Computed values

1. rhombohedral Ni2SiTeY2 (R3m): PET-OMat-S (machine-learned potential) elastic stiffness c44 58.89 GPa, VRH Poisson's ratio 0.267, polycrystalline longitudinal sound velocity 4.884 km/s, transverse acoustic velocity v_T in polycrystalline form 2.754 km/s, θ_D^el 335.6 K
2. orthorhombic B4N3P (Amm2): DFT (PBEsol) cell volume per atom 7 Å³/atom
3. tetragonal indium gold antimonide InAuSb2 (P-4m2): DFT (PBE) cell volume per atom 34 Å³/atom
4. tetragonal lithium scandium indium oxide Li2ScInO4 (I-4m2): DFT (PBE) cell volume per atom 11 Å³/atom
5. As2SeTe2, two-dimensional (2D) nanosheet: DFT (PBEsol) mean nearest-neighbour (NN) spacing 2.788 Å, thickness t measured between outermost atomic centres 6.559 Å, lattice constant a 3.918 Å, average distance from the As site to its 6 nearest neighbors 2.794 Å
6. orthorhombic titanium niobium tantalum silicide Ti2NbTaSi4 (Pmmm), -0.8% biaxial strain in the (010) plane: rSCAN (remark: doubtful: the k-mesh, or the interpolation on it, may be too coarse) DOS near E_F (about ±0.2 eV) 0.457 states/eV per atom
7. monoclinic Mo2SSeTe6W2 (Pm): DFT (LDA) (remark: doubtful: it includes the strain energy of another functional's geometry) formation energy -0.3 eV/atom
8. rhombohedral N2SiZn (R3m): SevenNet-0 (machine-learned potential) (remark: without LO-TO splitting) highest-frequency Γ mode without LO–TO splitting 946 1/cm
9. K2NaInAs2 (Ibam), on the lattice of K2NaGaAs2: DFT (PBE) lowest optical-branch frequency at the BZ center (negative for an imaginary mode) 71.16 1/cm
10. TaNbCN (P3m1), at 5 GPa: SCAN cell volume per atom 11 Å³/atom
11. EuSrSe2 (P4/mmm): DFT (PBE) formation energy -2.0 eV/atom
12. Rb2ScAgCl6 (P4/mmm): PET-OMat-S (machine-learned potential) lowest optical-branch frequency at the BZ center (negative for an imaginary mode) -35.62 1/cm